DFT results

At the HSE06-D3(BJ)//r2SCAN+rVV10 level, the reaction N-H* + SiH2(NEt2)2 → N-SiH2(NEt2)* + HNEt2 (first ligand exchange) on (101) face of α-cristobalite (SiO2) bearing 4.9 NH2 per square nanometre (cell area 1.63 nm²) (remark: not checked against measurements; the surface is metastable, as it has a lower form) shows a pre-reaction adsorption energy (negative = energetically favorable) of -0.96 eV, an overall reaction energy ΔE (isolated reactants → isolated products) of -0.49 eV, a reaction energy from separated reactants to separated products at the most favorable site found of -0.64 eV, a relative energy of the adsorbed product state before desorption (separated reactants = 0) of -0.89 eV and an energy of desorption of the volatile reaction product of 0.40 eV.
At the HSE06-D3(BJ)//r2SCAN+rVV10 level, the etch step (*Ge)(*GeH)2GeBr + HBr(g) → (*GeH)2GeBr2 + *GeH (HBr breaking the Ge-Ge back bond) on H-terminated Ge(110) (one H per surface Ge atom) (cell area 1.36 nm²) (remark: not checked against measurements) shows an energy of adsorption before reaction (negative = favourable) of -0.27 eV and a product energy minus the sum of the isolated reactant energies of -0.19 eV.
According to HSE06-D3(BJ)//r2SCAN+rVV10, the reaction NH2* + H2S → SH* + NH3 (surface group's replacement) on amorphous Si3N4 with 4.3 NH2 and 4.3 NH per nm² (cell area 1.16 nm²) (remark: not checked against measurements; one patch of a glass that a learned potential made) has a pre-reaction adsorption energy (negative = energetically favorable) of -0.61 eV and a reaction energy from separated reactants to separated products at the most favorable site found of -0.30 eV.